Q: What does r2SCAN+rVV10 give for Cs4HfTiAs4 in I222?
A: The net magnetic moment is 0.00 μB/atom.

Task: estimate the r²SCAN result for a (130)-oriented Zr$_{4}$N$_{5}$H surface in No. 79 (remark: on (130), with the saddle 0.53 eV below the gas).
Answer: barrier to splitting gaseous NH3 in r2SCAN 0.00 eV

Q: What does r²SCAN give for Li$_{3}$V(SO$_{4}$)$_{3}$ in No. 2?
A: The density is 2.69 g/cm³, the energy above competing phases is 34 meV/atom and the cohesive energy is 4.66 eV/atom.

Task: estimate the r²SCAN result for Na$_{26}$ScNb$_{7}$O$_{32}$ in No. 1.
Answer: bulk modulus 73 GPa

Q: What does r2SCAN+rVV10 give for Ca$_{2}$BiAlO$_{6}$ in No. 14?
A: The bulk modulus is 164 GPa.

Task: estimate the r²SCAN result for a neutral N vacancy in CoMn3MoN5 in Cmc21 (N-rich).
Answer: formation energy 0.50 eV

Task: estimate the optB86b-vdW result for Sr$_{2}$Y$_{2}$As$_{3}$ in No. 166.
Answer: net magnetic moment 0.00 μB/atom

Q: What does HSE give for CdZn$_{2}$Ga$_{4}$Ge$_{3}$N$_{10}$ in No. 4?
A: The computed least direct gap is 2.73 eV, the computed band gap with spin-orbit coupling is 2.73 eV, the density is 6.25 g/cm³ and the energy above competing phases is 38 meV/atom.

Q: What does r²SCAN give for La(O2)F in P21/m (no spin)?
A: The density is 5.93 g/cm³ and the cohesive energy is 5.61 eV/atom.

Task: estimate the r²SCAN result for a (112)-oriented aragonite-type PbCO$_{3}$ surface.
Answer: surface energy 0.31 J/m2

Q: What does RPA, on RPBE's structures give for a (001)-oriented Pt$_{2}$Ge surface in No. 139 (sites: 2)?
A: The adsorption energy of H in the RPA is -0.49 eV, the adsorption energy of CO in the RPA is -0.76 eV and the adsorption energy of H less that of CO in the RPA is 0.27 eV.

Task: estimate the r²SCAN result for Tl$_{2}$S$_{3}$ in No. 156.
Answer: density 6.36 g/cm³, energy above competing phases 127 meV/atom and cohesive energy 2.75 eV/atom